First-principles data

r2SCAN+U run on Bi12VO20 (I23) finished: formation energy per atom = -1.5 eV atom⁻¹
r²SCAN run on Y5Ge2.25Ga0.75 (P63/mcm), random alloy finished: formation energy per atom = -0.8 eV atom⁻¹
r2SCAN+rVV10 run on SnSO4 (P-1) finished: formation energy per atom = -1.5 eV atom⁻¹; vs lab value: SnSO4 (Pnma): formation enthalpy -887 kJ/mol, or -1.53 eV/atom
r²SCAN run on Y2SrS4 (Pnma) finished: formation energy per atom = -2.5 eV atom⁻¹
r²SCAN run on MgMo0.9W0.1O4 (P2/c), statistically disordered mixed crystal finished: formation energy per atom = -2.5 eV atom⁻¹
r2SCAN+rVV10 run on AgIn2PSe2 (I-4m2) finished: formation energy per atom = -0.4 eV atom⁻¹
r²SCAN run on Ag2Zn0.25Fe0.75SiS4 (Pc), statistically disordered mixed crystal finished: formation energy per atom = -0.5 eV atom⁻¹
r²SCAN run on Ba2CuGe2O7 (P-421m) finished: formation energy per atom = -2.2 eV atom⁻¹
r2SCAN+rVV10 run on IrNa2H7 (C2/c) finished: formation energy per atom = -0.3 eV atom⁻¹
r²SCAN run on CuFe0.5Al0.5S2 (I-42d), statistically disordered mixed crystal finished: formation energy per atom = -0.7 eV atom⁻¹
r2SCAN+rVV10 run on La4C2S (R-3m) finished: formation energy per atom = -0.9 eV atom⁻¹
r²SCAN run on columbite-type V2MgO6 finished: formation energy per atom = -2.7 eV atom⁻¹; vs lab value: V2MgO6 (C2/m): formation enthalpy -526.19 kcal/mol (298 K)